HSE06 predicts that a Ge dangling bond (backed by three Ge) near the interface of GeO2 on Ge(001) (0.9 Å into the Ge from interface 1, total charge +1, reaction: Ge-H + H on an anion → bare Ge + H2) (remark: one path at one site in one model; a doubtful saddle; no saddle lies above both ends; not checked against measurements) has a relative energy of the transition state (zero: isolated neutral dangling bond + gaseous H2 + hole at the top of the Ge valence band) of 0.45 eV.